DFT results

Compound & Symmetry & Theory & V/N [Å^3/atom] \\
\hline
CoHf$_{2}$N$_{2}$ & I4/mmm & DFT-r2SCAN & 11.7 \\
Cs$_{10}$Po$_{4}$Se & I4/m & r2SCAN+rVV10 & 58.6 \\